| Compound | Symmetry | System | Method | Remark | Result |
|---|---|---|---|---|---|
| splitting of the silicon–chlorine bond of SiH(SiH₃)₂–Cl (a cluster mimicking silicon etched with a halogen) by solvent water with assistance from HF | - | 3 further explicit waters, etchant at 1 mol/L, associative path | PBE0-D3(BJ)/SMD//B3LYP-D4 | this method missed its lab check; the change with temperature is unreliable; rough, as its top isn't a saddle | log10 of the Eyring rate constant per bond (s⁻¹) at 80 °C and 1 M etchant 5.7 |
| 4H-carborundum | - | defect pair of H in an interstitial position and O in an interstitial position (Hᵢ–Oᵢ), 4H polytype, charge +1, Cs symmetry, local vibrational mode: the 2nd highest of 7, a bend or wag of H across its bond to C | PBEsol at r2SCAN's lattice | - | vibrational frequency in the harmonic approximation 1455 cm^-1 |
| gaseous SnCl(NH2)3 | - | name: triamidochlorotin | ωB97X-D3(BJ) | - | ZPVE 2.121 eV |
| wurtzite AlN alloyed with Cr at 4.17% of the cation sites | - | stress-free, one quasi-random Al46Cr2N48 cell, uniform polarization reversal through the layered hexagonal structure | DFT (r2SCAN) | not checked against measurements | ferroelectric switching barrier 200.0 meV per formula unit; ΔE between final and initial polarization states, E_final − E_initial, with dopants kept on their original sites 0.0 meV per formula unit; half the switched polarization along c 132.6 μC cm⁻² |
| Y,Ta-codoped polar orthorhombic HfO₂ (Pca2₁) with 6.25% Y and 6.25% Ta on the cation sites | - | (001) film at +2% biaxial strain, one quasi-random Hf28Y2Ta2O64 cell | r2SCAN+rVV10 | not checked against measurements | one third of the trace of the static dielectric tensor at fixed strain 24.2; static dielectric constant perpendicular to the film plane at constant strain 24.3; one third of the trace of the optical dielectric tensor 4.74; ε_a at fixed strain (static, long axis) 20.5; constant-strain static dielectric constant, b-axis component 27.9; static k value along the polar c axis at fixed strain 24.3 |
| non-polar orthorhombic (Pbcn) Hf0.5Zr0.5O2 with Sn on 6.25% of the cation sites and uncompensated vacancies on 1.56% of the O sites | - | stress-free, one quasi-random Hf15Zr15Sn2O63 cell | DFT (r2SCAN) | not checked against measurements | shortest lattice parameter of the pseudocubic cell 4.944 Å; intermediate pseudocubic lattice constant 5.224 Å; maximum pseudocubic lattice parameter 5.721 Å |
| the reaction Al(Me-amd)(CH3)2* → Al(Me-amd)(CH3)* + CH3* on Al/Ni-terminated NiAl(110) | - | Me-amd: N,N'-dimethylacetamidinate | harmonic transition-state theory on rev-vdW-DF2 | this method missed its lab check on barriers | base-10 logarithm of the forward reaction rate constant in s⁻¹ at 200 °C 10.9; base-10 logarithm of the forward reaction rate constant in s⁻¹ at 300 °C 11.3; base-10 logarithm of the forward reaction rate constant in s⁻¹ at 400 °C 11.6; log10 k_b (s⁻¹ per site, unit coverages) at 300 °C 10.1; log10 of the reaction probability per incident gas molecule at 300 °C 0.0 |
| Si0.5Ge0.5(100)-(2×1), with one H on each dimer atom | - | surface Si atom (bonded to H, Si and Ge, and to C of the adsorbate; 0.1 Å above the adsorbate-free surface's top heavy atom) beside reacted CO (inserted into a surface Ge-Si bond), coverage 0.82 per nm² | PBEsol ΔSCF on r2SCAN+rVV10 geometries | one random arrangement of the alloy; other products may be lower | Si 2p3/2 core-level binding energy (CLBE, from the surface's pre-adsorption vacuum level, aligned to one measured peak) 104.27 eV; Si 2p3/2 core-level shift with respect to the substrate line 0.19 eV |
| Y3Rh3Ga8 | Immm | r2SCAN structure, axes a < b < c | r2SCAN + Boltzmann transport with a constant mean free path | not checked against measurements | orbital contribution to the transverse MR ratio (3-axis avg., B·λ = 100 T·nm) 4.2 %; orbital contribution to the transverse MR ratio (3-axis avg., B·λ = 1000 T·nm) 88 %; three-axis-averaged longitudinal orbital magnetoresistance at Bλ = 100 T·nm 2.1 %; three-axis-averaged longitudinal orbital magnetoresistance at Bλ = 1000 T·nm 28 % |
| the gas-phase reaction Nb(NtBu)(NEt2)3 → Nb(NtBu)(NHEt)(NEt2)2 + C2H4 | - | - | ωB97M(2)//PBE0-D3(BJ) | not checked against measurements | heat of reaction at 298 K (ΔH, negative if exothermic) 83.5 kJ/mol |
| amorphous 3:1:1 indium-gallium-zinc oxide | - | In atom (neighbours O at 2.13, 2.14, 2.18, 2.22 and 2.29 Å; H at 1.91 Å; nearest metal Zn at 3.09 Å; 1.91 Å from the defect) at an O vacancy holding one H (charge +1; as H on metal; the missing O was bonded to 3 In; nearest metals In at 2.0 Å, In at 2.1 Å, In at 2.2 Å, In at 3.2 Å and Ga at 3.6 Å) | DFT (r2SCAN) | such values missed their lab check, which had only other elements; a learned potential made the glass | indium-115 quadrupolar coupling C_Q -174 MHz; η (EFG) 0.43 |
| wurtzite aluminium nitride | P6₃mc | substitutional O impurity at the N site (ON), charge 0, spin 1/2, about Cs symmetry, nucleus: Al with 4 N at 1.89 to 1.92 Å, 2.95 Å from the atom with the most spin | DD-PBE0 on HSE06 geometries | this charge is never the stable one | ²⁷Al nuclear quadrupole coupling constant (NQCC) -2.55 MHz; N↑ − N↓ in the atom's Voronoi cell 0.056 electrons |
| bare C54-TiSi₂(001) slab | - | MoO2Cl2 adsorbed on a full inhibitor layer of (dimethylamino)trimethylsilane (bound by SiMe3(NMe2) → SiC3H9* + C2H6N*; 1.3 per nm²), less one molecule per cell,, 1.57 nm² cell | r2SCAN+rVV10 | the slab has a lower form | closest approach of the molecule's Mo to any surface Si atom 2.39 Å; closest approach of the molecule's O to any surface Ti atom 1.86 Å; precursor Mo height above the top non-hydrogen atom of the undisturbed layer -1.4 Å; net molecular charge in the adsorbed state (Bader partitioning) -2.49 e |
| gaseous AlF(OH) | - | name: fluoro(hydroxo)aluminium | ωB97M-V without VV10//ωB97X-D3(BJ) | - | dipole moment μ 2.93 D |
| free pair of neutral arsenic and gold atoms | - | lowest electronic state found, positive if the Au end is positive | scalar-relativistic r2SCAN | - | μ(R = 0.8 Å) -1.56 D; μ(R = 0.9 Å) -0.37 D; μ(R = 1 Å) -1.11 D; μ(R = 1.1 Å) -1.23 D; μ(R = 1.2 Å) -0.54 D; μ(R = 1.3 Å) -0.01 D |
| CuAl2 | I4/mcm | Zn migration by the vacancy mechanism, on Al's site, paired with a vacancy of Al | DFT (r2SCAN) | - | Bader charge on Zn at the saddle point -0.02 e; magnetic moment of Zn at the transition state 0.0 μB; relaxation volume ΔV_rel at the transition state -1.4 Å^3; d_min(Zn-Cu) at the TS 2.56 Å; d_min(Zn-Al) at the TS 2.78 Å |
| the gas-phase reaction WF5(OMe) → WF5 + OMe | - | - | a collision-limit estimate on r2SCAN-D4//PBE0-D3(BJ) | not checked against measurements | log10 of an upper bound on the high-pressure rate constant in s⁻¹ at 200 °C -23.8; log10 of an upper bound on the high-pressure rate constant in s⁻¹ at 300 °C -16.2; log10 of an upper bound on the high-pressure rate constant in s⁻¹ at 400 °C -10.9 |
| H-passivated Si(100)-2×1 with each dimer atom bonded to one H | - | reaction [C4H9O3P]H* + MoO2Cl2 → [C4H9O3P]MoO2Cl* + HCl at a full inhibitor layer of butylphosphonic acid (bound by BuPO3H2 + H* → PC4H10O3* + H2; 5.1 per nm²), 1.18 nm² cell, gas at 10 Pa | transition-state theory on rev-vdW-DF2//r2SCAN+rVV10 | not checked against measurements; from a constrained structure, not a true saddle; the products lie above the transition state; with estimated vibrations | Arrhenius E_a of the reaction from the adsorbed state at 400 °C 1.53 eV; log10 of the first-order rate constant for reaction of the adsorbed species, in s⁻¹, at 400 °C 0.8; base-10 logarithm of the reactive sticking coefficient, 400 °C -14.8 |
| Y,Nb-codoped polar orthorhombic ZrO₂ (Pca2₁) with 3.12% Y and 3.12% Nb on the cation sites | - | stress-free, one quasi-random Zr30YNbO64 cell, uniform polarization reversal with oxygen crossing the cation planes, through Pbcm | r2SCAN+rVV10 | not checked against measurements | ferroelectric switching barrier 128.0 meV per formula unit; ΔE between final and initial polarization states, E_final − E_initial, with dopants kept on their original sites 0.2 meV per formula unit; half the switched polarization along c 66.7 μC cm⁻² |
| bare Ru(0001) | - | reaction Ru(dmbd)(CO)3 → C9H9O3Ru* + H* (by C-H scission; Ru(dmbd)(CO)3 = tricarbonyl(2,3-dimethylbutadiene)ruthenium) at a full inhibitor layer of trimethoxy(propyl)silane (bound by Si(nPr)(OMe)3 → SiC6H15O3* + ½ H2; 1.9 per nm²), 1.57 nm² cell, gas at 10 Pa | transition-state theory on rev-vdW-DF2//r2SCAN+rVV10 | not checked against measurements; an unconfirmed saddle; assumes that the H is carried off; the inhibitors move aside, over an unknown barrier; with estimated vibrations | log10(r_net / s⁻¹) per site at 150 °C, competing reactions neglected -16.4; log10(r_net / s⁻¹) per site at 250 °C, competing reactions neglected -13.8; log10(r_net / s⁻¹) per site at 350 °C, competing reactions neglected -12.0 |
| indium interstitial in amorphous Si₂N₂O | - | charge +2, Fermi level at mid-gap, mean over cells' lowest sites | PBEsol on r2SCAN geometries | not checked against measurements; a learned potential made the glass; the guest binds to a flaw of the glass in some cells; this method may prefer other sites | E_sol (ref. bulk In) 2.98 eV; incorporation energy relative to an isolated In atom 0.26 eV |
| interstitial H in amorphous InGaZnO4 (cooled at 270 K/ps) | - | 168-atom sample no. 2 | hybrid DFT (HSE06) | a learned potential made the glass; the activation energy is too high, to judge by measurements | E_m (long-range, from the deepest site), q = +1 1.47 eV |
| SiH₂Cl₂/NbSi₂(101̄2) (Si-terminated) | - | - | detailed balance with unit sticking on r2SCAN+rVV10//rev-vdW-DF2 | the same calculation in rev-vdW-DF2 missed its lab check on binding energies; some starts fell apart, so it may be short-lived | log10 of the desorption rate constant in s⁻¹ at 200 °C 7.1; log10 of the desorption rate constant in s⁻¹ at 300 °C 8.8; log10 of the desorption rate constant in s⁻¹ at 400 °C 9.9 |
| a stack of Hf0.5Zr0.5O2/SiO2 on Si(001) | - | interface 1, the upper (001) face of Si against SiO2 | TASK | one small model of the interface; the same calculation in HSE06 missed its lab check | ΔE_v (Si VBM − a-SiO₂ VBM) 3.74 eV; ΔE_C = E_C(a-SiO₂) − E_C(Si) 3.75 eV |